ZnAg2GeS4 (Pc) | LDA (remark: doubtful: it includes the strain energy of another functional's geometry) | heat of formation -0.44 eV atom⁻¹; vs lab value: ZnAg2GeS4 (phase not stated): formation enthalpy = -449.2 kJ/mol (298 K)
VFePtPd (I-4m2) | mBEEF (remark: doubtful) | heat of formation -0.46 eV atom⁻¹
monoclinic MgZnSSe (Cc, monoclinic) | r2SCAN+D3(BJ)-ATM (remark: doubtful: it includes the strain energy of another functional's geometry) | heat of formation -1.24 eV atom⁻¹
trigonal Cu<sub>3</sub>Zn<sub>2</sub>Sb (P-3m1, trigonal) | OFR2 | heat of formation 0.10 eV atom⁻¹
ZrTa2AlC2 (P63mc) | r2SCAN-L (remark: doubtful: it includes the strain energy of another functional's geometry) | heat of formation -0.70 eV atom⁻¹
Zn2HgBeS4 (R3m) | SevenNet-l3i5 (machine-learned potential) | heat of formation -0.63 eV atom⁻¹
rhombohedral LiIn<sub>2</sub>NbO<sub>6</sub> (R3, rhombohedral) | LDA (remark: doubtful: it includes the strain energy of another functional's geometry) | heat of formation -2.35 eV atom⁻¹
Mg3HgIr2Cu6 (R3m) | BEEF-vdW | heat of formation -0.10 eV atom⁻¹
triclinic Be<sub>4</sub>Br<sub>6</sub>ICl (P1, triclinic) | r2SCAN+D3(BJ) | heat of formation -1.30 eV atom⁻¹
Pt5Ge (C2/m) | LDA (remark: doubtful: it includes the strain energy of another functional's geometry) | heat of formation -0.10 eV atom⁻¹
rhombohedral Mg<sub>2</sub>Pb<sub>3</sub>S<sub>3</sub>Se<sub>2</sub> (R-3m, rhombohedral) | LDA (remark: doubtful: it includes the strain energy of another functional's geometry) | heat of formation -0.88 eV atom⁻¹
tetragonal VCrNi<sub>8</sub> (P4/m, tetragonal) | MACE-MPA-0 (machine-learned potential) | heat of formation -0.10 eV atom⁻¹
tetragonal RuMo<sub>5</sub>Al<sub>2</sub> (P-4m2, tetragonal) | SOGGA11 | heat of formation -0.25 eV atom⁻¹
In2AlGaS4 (I-42m) | LDA (remark: doubtful: it includes the strain energy of another functional's geometry) | heat of formation -0.78 eV atom⁻¹
cubic Ca<sub>4</sub>Ru (Pm-3m, cubic) | HSE06 | heat of formation 0.16 eV atom⁻¹
CdCu4O5 (I-4m2) | LDA (remark: doubtful: it includes the strain energy of another functional's geometry) | heat of formation -0.76 eV atom⁻¹
cubic Ti<sub>2</sub>TaSn (Fm-3m, cubic) | rVV10 | heat of formation -0.16 eV atom⁻¹
Cu4Zn2Sn2Se7S (P1) | r2SCAN | heat of formation -0.48 eV atom⁻¹
YAg2In (Fm-3m) | PBEsol | heat of formation -0.42 eV atom⁻¹
Cr3MnSn2 (P4mm) | MACE-MPA-0 (machine-learned potential) | heat of formation 0.23 eV atom⁻¹
Au2Al2SSe3 (C2) | PBEsol | heat of formation -0.50 eV atom⁻¹
Cu3In (Pm-3m) | PBEsol | heat of formation 0.03 eV atom⁻¹
In3AlN4 (Pm) | PBEsol | heat of formation -0.32 eV atom⁻¹
WAlS4 (C2/m) | optB88-vdW (remark: doubtful: it includes the strain energy of another functional's geometry) | heat of formation -0.87 eV atom⁻¹